First-principles data

r²SCAN predicts that MgGa2GeO6 (space group #74) has a formation energy from the elements of -2.17 eV per atom. r²SCAN predicts that In2RuO5 (space group #164) has a formation energy from the elements of -1.32 eV per atom. r²SCAN gives AlHfBO5 (space group #14) a formation energy from the elements of -3.09 eV per atom. r²SCAN gives MoMn2B4 (space group Immm) a formation energy from the elements of -0.45 eV per atom.